1. V2NbSi [Ama2]: r²SCAN+D3(BJ) cell volume per atom 13.8 A^3/atom